Simulation summary

amorphous SiO2 surface with 4.1 fluorine atoms per square nanometer, etch step (*O)3SiF + HF(g) + H2O(g) → (*O)2SiF2 + *OH + H2O(g) (HF breaking the Si-O back bond, with H2O as the proton's relay), central Si with r(Si–F) = 1.56 Å and r(Si–O) = 1.61, 1.62, 1.64 Å before reaction, scissile bond 1.64 Å, A_cell = 1.45 nm²
functional: r2SCAN+rVV10
remark: one edge is a state of the slab's back; one patch of a glass that a learned potential made; one site of one small amorphous model; the surface is metastable, as it has a lower form
highest occupied orbital energy of the initial slab on the absolute vacuum scale: -8.84 eV
E_LUMO (slab, before reaction, vs. vacuum): -2.35 eV
highest occupied energy level of the slab relative to vacuum after the reaction step and removal of any gaseous product: -8.90 eV